Simulation summary

crystal  space group  method  result
Sr2ZrPbO6  Pmna, orthorhombic  GGA-PBEsol  volume 14.2 Å³ per atom
GdGa2  P6/mmm, hexagonal  PBEsol+SOC  density of states within about 0.2 eV of the Fermi level 0.508 states/eV per atom; largest spin moment on one atom 6.800 μB; largest orbital moment on one atom, in size 0.038 μB